DFT results

ZnCd3Te2Se2 in #35 by GGA-PBEsol => enthalpy of formation -0.41 eV/atom
MoWS4 in #8, 2D sheet, 2 layers by DFT-LDA (remark: doubtful) => electron affinity 4.34 eV
LuLaO3(11-20) in #156, 5.6 Å film by PBE0@PBE => electron affinity 0.96 eV
BeCdSeTe in #156, Br at the Te position (BrTe), 1 in 9 by GGA-PBE (remark: doubtful) => ΔE_sub 0.93 eV
4H-SiC(10-10), 10.7 Å film, hydrogen-capped by DFT-LDA => valence band maximum below the vacuum level 4.95 eV
Cu9NiPt2 in #123, Mn at the Cu position (MnCu) (site 1 of 4), 5.56% Mn by DFT-LDA => D(E) averaged from about 0.4 eV below to about 0.4 eV above E_F 0.427 states/eV per atom, spin polarization near the Fermi level -0.33 %, total spin magnetic moment of the cell 4.145 μB, largest atomic spin magnetic moment 3.192 μB
Ag2NiPt6Fe3 in #12 by EAM (force field) => bulk modulus K 224 GPa
Hf2Rb2O5 in #123, neutral vacant Rb site (VRb) (20-fold site), 36-atom cell, from the pure elements by PET-OMat-S+D3(BJ) (machine-learned potential) => ΔE_f 2.67 eV
GeSi2N4(010) in #11, 7.4 Å film by PBE+D3 (remark: doubtful: it includes the strain energy of another functional's geometry) => E_surf 2.62 J m-2
β-Co(001), 8.8 Å film by GGA-PBEsol => magnetic moment 1.69 Bohr magnetons per atom
AlScN2 in #166, S at the N position (SN), 1 in 14 by r²SCAN (remark: doubtful: it includes the strain energy of another functional's geometry) => ΔE_sub 2.68 eV
MoCrN2 in #25 by LAK (remark: doubtful) => D(E) averaged from about 0.4 eV below to about 0.4 eV above E_F 0.673 states/eV per atom
2H delafossite AlAgO2, neutral interstitial H atom (H_i), 32-atom cell, from the pure elements by PET-OMat-S (machine-learned potential) => ΔE_f 1.37 eV
ZnMg6S7 in #166, Al at the Mg position (AlMg) (site 2 of 3), 16.7% Al by r²SCAN (remark: doubtful) => theoretical largest gap near E_F 1.486 eV
NbSiAs in #129 by r²SCAN => enthalpy of formation -0.65 eV/atom
GaInSe2 in #164, 2D sheet, 1 layer by PBEsol+D3(BJ) (remark: doubtful) => electron affinity 4.53 eV
SnGaCu6 in #187, neutral vacant Cu site (VCu) (site 2 of 2), 24-atom cell by r²SCAN => D(E) averaged from about 0.4 eV below to about 0.4 eV above E_F 0.309 states/eV per atom
Ti2N2ClBr in Pmm2 by DFT-LDA => theoretical energy gap 0.51 eV
CoNiGeSi in P21/m, (001) surface, 11.7 Å film by GGA-PBEsol => D(E) averaged from about 0.2 eV below to about 0.2 eV above E_F 0.482 states/eV per atom
monteponite (CdO), (110)-oriented surface, 8.3 Å film by GGA-PBEsol => E_surf 1.36 J m-2 [expt.: CdO (Fm-3m): mean surface energy 0.5 J/m² (rough surface enthalpy from heat of dissolution of powder, heat of solution calorimetry)]
Sr2NF(11-20) in #166, 5.7 Å film by GGA-PBE => valence band maximum below the vacuum level 2.44 eV
Pt3S2Se4 in P-3m1, neutral Se-on-Pt antisite (next to 3 S and 3 Se), 36-atom cell by PBE+D3(BJ) (remark: doubtful: the average over energy may be far from the value at the Fermi level itself, and can even change the other way) => D(E) averaged from about 0.4 eV below to about 0.4 eV above E_F 0.234 states/eV per atom
In2TeSe in #160, 2D sheet, 1 layer by DFT-LDA => theoretical energy gap 0.98 eV
SnSiO4(010) in #65, 12.9 Å film by GGA-PBEsol => E_surf 1.24 J m-2